ordered Mg0.4Cd0.4Zn0.2Te [R3m]; r²SCAN; formation energy: -0.6 eV per atom
ordered AuAl0.5Ga0.5S2 [I222]; rev-vdW-DF2; formation energy: -0.7 eV per atom
CaYPd2Sn2 [P-3m1]; HSE; formation energy: -1.0 eV per atom
NbPt2Al3 [P4/mmm]; DFT-LDA; formation energy: -0.7 eV per atom
Na2Li4Ac2BiSb3 [Cm]; PET-MAD-S 1.6 (machine-learned potential); formation energy: -0.9 eV per atom
SeO2Cl2 [Fdd2]; SevenNet-l3i5+D3(BJ) (machine-learned potential) (remark: doubtful: it relaxed to a cell whose proportions differ from the given one's by over 8%); formation energy: -0.4 eV per atom
CoPtSe4 [C2/m]; r2SCAN+rVV10; formation energy: -0.4 eV per atom
TaPd3Rh5 [Imm2]; SevenNet-l3i5 (machine-learned potential); formation energy: -0.2 eV per atom
InB4N3P2 [R3m]; GGA-PBEsol; formation energy: -0.2 eV per atom
Cs3K2AuP2 [R-3m]; PET-OMat-S (machine-learned potential); formation energy: -0.3 eV per atom
Co2RhAl [P4/mmm]; RPA@PBEsol (remark: doubtful: it includes the strain energy of another functional's geometry); formation energy: -0.3 eV per atom
HgIrLi2 [I4/mmm]; LAK (remark: doubtful: it includes the strain energy of another functional's geometry); formation energy: 0.0 eV per atom
Hf2NbSe3Te3 [P3m1]; r2SCAN+rVV10; formation energy: -1.1 eV per atom
Sr2YScCu4Zn4 [C2/m]; GGA-PBEsol; formation energy: -0.2 eV per atom
CoFe2Se4 [C2/m]; HSE (remark: doubtful); formation energy: -0.4 eV per atom
LiBGeS4 [I-4], 78% unlike-species pairs, I-4 ordering; PET-OMat-S+D3(BJ) (machine-learned potential); formation energy: -0.7 eV per atom